First-principles data

| compound | theory | remark | activation barrier with respect to the separately adsorbed reactants [eV] |
|---|---|---|---|
| surface reaction CH3C(C)CH3(ads) + O(ads) → CH3C(C)CH2(ads) + OH(ads) on Ru(0001) | optB88-vdW//rev-vdW-DF2 | the same calculation in rev-vdW-DF2 missed its lab check | 1.34 |
| reaction Rh(CH2CHCHCH2)* + O* → Rh* + CH2CHCHCH2O* on Rh(111) | RPBE//rev-vdW-DF2 | the saddle is only one stage's, and another may be higher; DFT didn't follow the whole path | 1.81 |
| reaction Mo(C6H6)(CO)3* + O* → Mo(cyclo[CCHCHCHCHCH])(CO)3* + OH* on Mo(110) | rev-vdW-DF2 | this method missed its lab check | 2.45 |
| the reaction Ir(CH2CHCHCH2)(Cp)* + O* → Ir(Cp)* + CH2CHCH(CH2)O* on Ir(111) | optB88-vdW//rev-vdW-DF2 | the same calculation in rev-vdW-DF2 missed its lab check; the path may rise further; only an estimate, as no saddle converged | 0.82 |